## rhombohedral Y8GeBi3Te4 (R-3m)
r2SCAN+rVV10 results
mean Bader charge (Y): 1.69 e
mean Bader charge (Ge): -2.22 e
mean Bader charge (Bi): -1.77 e
mean Bader charge (Te): -1.50 e

## orthorhombic MoCr3B4 (Imm2)
r2SCAN results
mean Bader charge (Mo): 0.72 e
mean Bader charge (Cr): 0.85 e
mean Bader charge (B): -0.82 e

## rhombohedral ScZr4Se8 (R-3m)
r2SCAN results
mean Bader charge (Sc): 1.73 e
mean Bader charge (Zr): 1.89 e
mean Bader charge (Se): -1.16 e

## monoclinic Na3Y2TiTe6 (C2/m)
r2SCAN+rVV10 results
mean Bader charge (Na): 0.85 e
mean Bader charge (Y): 1.86 e
mean Bader charge (Ti): 1.50 e
mean Bader charge (Te): -1.30 e

## FrKNaBi (P-3m1)
r2SCAN+rVV10 results
mean Bader charge (Fr): 0.59 e
mean Bader charge (K): 0.70 e
mean Bader charge (Na): 0.74 e
mean Bader charge (Bi): -2.03 e

## monoclinic C5H4N2O5Sr (P21/c)
r2SCAN+rVV10 results
mean Bader charge (Sr): 1.71 e
mean Bader charge (C): 0.88 e
mean Bader charge (O): -1.30 e
mean Bader charge (N): -0.76 e
mean Bader charge (H): 0.47 e

## monoclinic Cs2LiAcBr6 (P21/c)
r2SCAN+rVV10 results
mean Bader charge (Cs): 0.86 e
mean Bader charge (Li): 0.91 e
mean Bader charge (Ac): 2.14 e
mean Bader charge (Br): -0.80 e

## NdNi9In2 (P4/mbm)
r2SCAN results
mean Bader charge (Nd): 1.54 e
mean Bader charge (Ni): -0.26 e
mean Bader charge (In): 0.40 e